Calculations on a Si atom (bonded to 2 N at 1.76 to 1.77 Å and 2 Si at 2.41 to 2.48 Å; 1.8 Å from the defect's centre; 4.5 Å into the amorphous Si3N4 from the interface at the Ga face (0001) of GaN) at an N vacancy (charge -1; 5.1 Å into the amorphous Si3N4 from the interface at the Ga face (0001) of GaN) in a stack of Si₃N₄/GaN stack with interfaces on the polar GaN faces with HSE06 ΔSCF (remark: atoms' shifts narrowly missed their lab check; one small model of the interface; includes a wider rearrangement of the stack; atoms move off their sites; a lower structure may be missing; the frozen core made Si's shifts 12% too large in test molecules) yield a Si 2p BE shift vs. the same atom without the defect of -1.60 eV.

Calculations on Al on Zr's site next to La on Zr's site in HfZrO4 in Pc (polar orthorhombic phase, Hf and Zr in alternate (001) planes, charge -1, spin 1/2, about C1 symmetry, nucleus: O with 2 Zr at 2.06 to 2.15 Å and 1 Hf at 2.13 Å, 2.65 Å from the atom with the most spin) with r²SCAN on HSE06 geometries (remark: this charge is never the stable one; in a test radical the isotropic part was over 25% off the all-electron value) yield a ¹⁷O A_iso of -7.95 MHz and an anisotropic ¹⁷O hyperfine coupling constant b (A∥ = a + 2b) of -7.11 MHz.

Calculations on an In atom (bonded to 4 O; to 5 O without the defect; 4.00 Å from the defect) at interstitial H (charge -1; as a hydroxyl; nearest metals In at 2.6 Å, In at 2.6 Å, In at 2.9 Å, In at 3.2 Å and In at 3.5 Å) in indium gallium oxide (amorphous, 3 In per 1 Ga) with LAK on r²SCAN geometries (remark: such values missed their lab check, which had only other elements; a learned potential made the glass; metals trap two of the electrons, and in HSE06 such forms are almost never as stable as charge +1; the sign means little, as η is near 1) yield a nuclear quadrupole interaction constant C_Q(¹¹⁵In) of 280 MHz.

With RPBE//rev-vdW-DF2, we obtain for Co(acac)2 adsorbed on Co/Si-terminated CoSi(100) precovered with 14.1 Si per nm² (1.56 nm² cell, acac: acetylacetonate) (remark: the same calculation in rev-vdW-DF2 missed its lab check on clean surfaces; the surface itself rearranges; an adsorbed state may be short-lived) an Ead (negative = bound) of 0.29 eV and a shift in adsorption energy vs. the clean surface (positive if weaker) of 0.51 eV.

Calculations on Mo_Al in w-AlN (charge -1, spin 2, about C1 symmetry, nucleus: N with 3 Al at 1.86 Å and 1 Mo at 2.12 Å, 2.12 Å from the atom with the most spin) with hybrid DFT (HSE06) yield a net p-electron spin within the atom's projector augmented-wave sphere of 0.018 electrons.

Calculations on the intermediate in the aqueous cleavage of the Si-F bond of Si(OH)3-F by acid hydrolysis with H3O⁺ (1 further explicit water, etchant at 1 mol/L, associative path; at this point: adduct) with B3LYP-D4/C-PCM yield a silicon–fluorine separation along the bond to the leaving group of 1.661 Å.

With G0W0@PBEsol on r²SCAN+rVV10 geometries, we obtain for a B1-MgO/B1-ZnO (111) superlattice (1 + 1 cation planes per period, cell relaxed to zero stress, R3̄m) (remark: not checked against measurements) a calculated bandgap of 4.94 eV.

With hybrid DFT (HSE06), we obtain for an O vacancy with added F near the interface of monoclinic HfO2(001) on amorphous SiO2 (1.5 Å into the monoclinic HfO2 from interface 1) (remark: one site in one model; a metastable level; this method missed its lab check) an Et − EV (+1/0, m-HfO₂) of 5.14 eV and an Et − EV (0/-1, m-HfO₂) of 4.70 eV.

With rev-vdW-DF2 on r²SCAN+rVV10 geometries, we obtain for one He atom in Na₂Si₂O₅ (amorphous) (at one cell's bottleneck, in a ring of 1 Na, 5 Si and 6 O atoms, centred 1.51 Å from the nearest atom of the undisturbed glass, closest contact He to Na 2.01 Å) (remark: not checked against measurements; a learned potential made the glass; the top is approximate, as no saddle converged) an overall permeation barrier along the optimal minimum-energy path (MEP) through the glass, referenced to the isolated gas species of 0.74 eV and a diffusion activation energy ED (maximum along the most favourable pathway through the glass, measured from the most stable site) of 0.69 eV.

Calculations on one Cs atom on unsupported 1T-PtSe₂ monolayer with one missing Pt atom with r²SCAN+rVV10 (remark: this method missed its lab check; a much deeper state that heals the lattice may be missing) yield a −ΔE_ads at the most stable site, relative to the free atom of 3.24 eV, a ΔE at the most stable site vs. bulk Cs of -2.46 eV and a lowest-energy-site energy with respect to an adatom on the pristine monolayer of -1.02 eV.

Calculations on an ordered alloy with Au on 1 of 16 W sites in W in Im-3m (neutral W15Au cell of symmetry Pm-3m, in tension along [100], other stresses relaxed) with DFT (r2SCAN) yield an interatomic distance for the most elongated W–W neighbor pair under 12.5% tensile strain of 3.697 Å, an interatomic distance for the most elongated W–W neighbor pair under 15% tensile strain of 3.784 Å, an interatomic distance for the most elongated W–W neighbor pair under 16.3% tensile strain of 3.826 Å, an interatomic distance for the most elongated W–W neighbor pair under 17.5% tensile strain of 3.859 Å, an interatomic distance for the most elongated W–W neighbor pair under 18.1% tensile strain of 3.859 Å and an interatomic distance for the most elongated W–W neighbor pair under 18.8% tensile strain of 3.855 Å.

With HSE06 on r²SCAN geometries, we obtain for an O atom (bonded to 2 In, 1 Ga and 1 Zn; 2.96 Å from the defect) at an O vacancy holding one H (charge +1; as H on metal; the missing O was bonded to 3 In and 1 Zn; nearest metals In at 2.2 Å, In at 2.5 Å, Zn at 2.5 Å, In at 2.5 Å and In at 3.0 Å) in amorphous In-Ga-Zn oxide (In:Ga:Zn = 1:3:6) (remark: such values missed their lab check; a learned potential made the glass) a nuclear quadrupole coupling constant C_Q of ¹⁷O of 2.05 MHz.